Computed values

When Mo(PF3)6(a) → Mo(PF3)5(a) + PF3(a) on hydrogen-precovered molybdenum (110) at 4.6 H nm⁻² (1.75 nm² surface supercell) is calculated with rev-vdW-DF2 (remark: this method missed its lab check on clean surfaces' barriers; only an estimate, as no saddle converged; it binds differently on the clean surface; the clean surface's value is doubtful), the change in transition-state energy from the clean surface, with both energies relative to the gas is -1.00 eV.
We ran r2SCAN+rVV10//rev-vdW-DF2 on the reaction Rh(C2H4)2(acac)* → Rh(CH3C(O)CHC(CH2)O)(C2H4)2* + H* on Rh(211) precovered with 1.7 acac per nm² (1.78 nm² cell, acac: acetylacetonate) (remark: the same calculation in rev-vdW-DF2 missed its lab check on clean surfaces' barriers; the slab's lower magnetic state isn't used; it binds differently on the clean surface) and found that its change in transition-state energy from the clean surface, with both energies relative to the gas is 1.75 eV.